Calculated properties

RPBE//rev-vdW-DF2 run on N2O(ad) → NO(ad) + N(ad) on Cp/Mo(110) (Cp precoverage 2.3 × 10¹⁴ cm⁻²), surface cell area 1.75 nm² finished: activation barrier for the back reaction starting from separately adsorbed products = 2.21 eV, ETS − E(gas-phase reactant) = -1.50 eV